Simulation summary

* ordered Zr0.5Ti0.5C (R-3m), neutral Ti antisite on the Zr site (Ti_Zr), 28-atom cell, μi = μi(pure element): DFT (PBE) formation energy 0.2 eV
* TiNbSi4 (Amm2), neutral vacancy on the Si sublattice (V_Si) (site 2 of 4), 30-atom cell, μi = μi(pure element): DFT (PBEsol) formation energy 0.1 eV